Pr2Ru2Al2C (C2/m) was studied in DFT (PBEsol), where its magnetization M equals 0.61 μB per atom. Within vdW-DF, BaLa2FeS5 (I4/mcm) (spins ferromagnetic) is found to have a magnetization M of 0.44 μB per atom.